hexagonal GaTi3N2 (P63/mmc) by SevenNet-l3i5 (machine-learned potential) => E_f -1.45 eV per atom
MgY3N (Pmmm) by r2SCAN => E_f -0.78 eV per atom
trigonal Cd5HgSe2Te4 (P3m1) by PET-OMat-S (machine-learned potential) => E_f -0.45 eV per atom
hexagonal SnZnCd (P63mc) by AM05 => E_f 0.10 eV per atom
triclinic GaPSSe3 (P1) by PBEsol => E_f -0.30 eV per atom
cubic AlNiCoTi (F-43m) by r2SCAN+rVV10 (remark: doubtful: it includes the strain energy of another functional's geometry) => E_f -0.64 eV per atom
Sn2Ge4SiC (Fmm2) by PBEsol => E_f 0.31 eV per atom
orthorhombic BiInS3 (Pnma) by r2SCAN+D3(BJ)-ATM => E_f -0.69 eV per atom
Mg2HfTiAg8 (Immm) by HSE06 => E_f -0.05 eV per atom
hexagonal InPt3 (P63/mmc) by LDA (remark: doubtful: it includes the strain energy of another functional's geometry) => E_f -0.31 eV per atom
In4SbN3 (Pm-3m) by SCAN+rVV10 => E_f 0.76 eV per atom
rhombohedral Zn2CdMg2O5 (R3m) by r2SCAN => E_f -2.00 eV per atom
tetragonal NiMoTi2 (P4/mmm) by PET-OMat-S (machine-learned potential) => E_f -0.28 eV per atom
rhombohedral AuBa2Si (R3m) by OFR2 => E_f -0.56 eV per atom
cubic AuSrBaP (F-43m) by PET-MAD-S 1.6 (machine-learned potential) => E_f -1.04 eV per atom
trigonal HfZr2Pb3O9 (P3m1) by SevenNet-0+D3(BJ) (machine-learned potential) => E_f -2.57 eV per atom
tetragonal HfCdSb (P4/nmm) by r2SCAN => E_f -0.34 eV per atom
tetragonal PoGa2S4 (I4/m) by PBEsol => E_f -0.52 eV per atom
rhombohedral Ga4InP2As3 (R3m) by r2SCAN => E_f -0.44 eV per atom
trigonal SnTiHf2C4 (P3m1) by PBEsol => E_f -0.01 eV per atom
rhombohedral Rb2CsAsF6 (R3) by r2SCAN => E_f -2.67 eV per atom
trigonal Hf2TiS4Se2 (P-3m1) by LDA (remark: doubtful: it includes the strain energy of another functional's geometry) => E_f -1.43 eV per atom
MoRu (Pm-3m) by LDA => E_f 0.37 eV per atom
tetragonal Ba4SbBiO (I4mm) by PBEsol => E_f -1.54 eV per atom
orthorhombic LiO2Cl (Cmcm) by PBEsol => E_f -0.76 eV per atom
α-VSr2O4 by TM => E_f -2.90 eV per atom
cubic ZnAgYLa (F-43m) by PBEsol => E_f -0.27 eV per atom
trigonal GaInAg2O4 (P-3m1) by MACE-MPA-0 (machine-learned potential) => E_f -1.24 eV per atom
triclinic AuAgBr2Cl2 (P-1) by rVV10 => E_f -0.52 eV per atom
orthorhombic Ga12RuFe3 (Amm2) by PET-OMat-S+D3(BJ) (machine-learned potential) => E_f -0.27 eV per atom
tetragonal indium orthophosphate (InPO4) (I-4) by HSE06 => E_f -2.12 eV per atom
monoclinic HgAgPO4 (Pc) by SevenNet-l3i5+D3(BJ) (machine-learned potential) (remark: doubtful: it relaxed to a cell whose proportions differ from the given one's by over 8%) => E_f -1.23 eV per atom